Calculated properties

TM predicts that a neutral nitrogen interstitial defect in Ag5Cu4 in #164 (Cu-rich limit, 36-atom supercell) (remark: doubtful: it includes the strain energy of another functional's geometry) has a defect formation energy of 0.86 eV.
hybrid DFT (HSE06) gives the (010) surface of CaAgSb in #62 (9.1 Å thick) an E_vac − E_VBM of 3.88 eV.